First-principles data

| Formula | Space group | System | Theory | Remark | Result |
|---|---|---|---|---|---|
| HfGeO4 | P21212 | neutral Ge on the Hf site (Ge_{Hf}), relative to the pure elements, supercell of 24 atoms | HSE06 | doubtful: it includes the strain energy of another functional's geometry | defect formation energy 6.18 eV |
| ZnC | P63/mmc | - | r²SCAN+D3(BJ) | - | lattice constant a 2.476 Å; c-axis length 19.56 Å |
| SnSb4Se7 | P21/m | Al substitutional on Sn (Al_{Sn}), 1/4 substitution | BEEF-vdW | doubtful: it includes the strain energy of another functional's geometry | substitution energy 0.13 eV |
| CdHg4Se4Te | I-4m2 | - | PBEsol | - | G_H 13.91 GPa; polycrystalline Young's modulus (Hill) 38.16 GPa; second-order elastic constant C11 74.25 GPa; second-order elastic constant C12 31.49 GPa; second-order elastic constant C13 44.18 GPa; second-order elastic constant C33 58.13 GPa |
| AgAl2In3Se8 | P-4 | - | r²SCAN | - | cell volume per atom 27.3 Å^3/atom |
| TiIrCoAl | P4mm | (110) surface, 6.4 Å film | r²SCAN | - | γ_surf 1.90 J m⁻² |
| HfSn2GeO8 | P-4m2 | - | HSE06 | - | calculated widest DOS gap near the Fermi level E_F 3.348 eV; calculated ε(lowest unoccupied) − ε(highest occupied) 3.348 eV |
| V2AlC MAX phase | - | neutral N in an interstitial position (N_{i}), 32-atom supercell | r²SCAN | - | DOS within ~0.4 eV of E_F 0.536 states/eV per atom |